First-principles data

compound & theory & remark & ΔE$_r$ (each adsorbed species calculated separately) [eV] \\
\hline
adsorbate reaction SiF* + H* ⟶ HF* + Si* on the (321) surface of molybdenum & RPBE//rev-vdW-DF2 & not checked against measurements & 1.44 \\
H-transfer step from adsorbed CH$_3$NHCH to the Ru(0001) surface, CH$_3$NHCH* → CH$_3$NHC* + H* & optB88-vdW//rev-vdW-DF2 & not checked against measurements & -0.53 \\